At the DFT-r2SCAN level, Fe2NiPtN [P4/mmm] shows a volume of 11.3 Å³ per atom. According to DFT-r2SCAN, Co3CuS8 [R-3, rhombohedral] has a DOS at EF of 0.31 per eV per atom. According to DFT-r2SCAN, TiFe4Al8 [I4/mmm] has a DOS at EF of 0.40 per eV per atom. According to DFT-r2SCAN, Rh2NiCr [P4/mmm, tetragonal] (remark: metallic, and in good metals electrons carry most of the heat) has a B/G of 1.64, a speed of longitudinal sound waves of 6.01 km s⁻¹, a S-wave velocity VS of 3.49 km s⁻¹, an average sound speed v_avg of 3.87 km s⁻¹, a Debye temperature TD of 492 K and a minimum lattice thermal conductivity of 1.3 W/(m K). According to r²SCAN+rVV10, SnPbH2Cl8 [C2/m, monoclinic] has a Pb 6s electron count per atom (filled states) of 2.0, a barycentre of the filled part of the Pb 6s band referenced to the valence band edge Ev of -5.95 eV, a Pb 6p electron count per atom (filled states) of 1.2, a Sn 5s electron count per atom (filled states) of 1.1, a barycentre of the filled part of the Sn 5s band referenced to the valence band edge Ev of -7.99 eV and a Sn 5p electron count per atom (filled states) of 1.8. At the DFT-HSE06 level, FeGeF6 [P-1, triclinic] shows a theoretical smallest direct band-gap energy Eg,dir of 3.57 eV. At the DFT-r2SCAN level, Ca3Rh2Ag [P4/mmm] shows an ε″ (interband, 3 eV) of 4.3 and an ε″ (interband, 5 eV) of 7.1. At the DFT-r2SCAN level, TbGdNa2O4 [I-4m2, tetragonal] shows a DOS effective mass md* of the conduction band of 0.43 m₀, a Nc at 300 K of 7.2e+18 cm^-3, a ΔE to next CB (same spin) of 0.13 eV, a mh of 1.3 m₀, a mdh* of 10 m₀ and a valence-band effective DOS at 300 K of 7.9e+20 cm^-3. According to DFT-r2SCAN, Pd3RhLa2Si4 [P-4m2, tetragonal] has an average QTAIM atomic volume of La of 20.5 Å3, an average QTAIM atomic volume of Rh of 19.9 Å3, an average QTAIM atomic volume of Pd of 20.0 Å3 and an average QTAIM atomic volume of Si of 15.1 Å3. According to r²SCAN+U, Ti2O3F [Pnnm, orthorhombic] has an average electron effective mass of 1.40 m₀. According to DFT-r2SCAN, AuMgF5 [P-1, triclinic] has a valence-band separation Ev1 − Ev2 of 0.19 eV. According to r²SCAN+rVV10, RhFr4O4 [C2/m, monoclinic] has a volume of 25.4 Å³ per atom.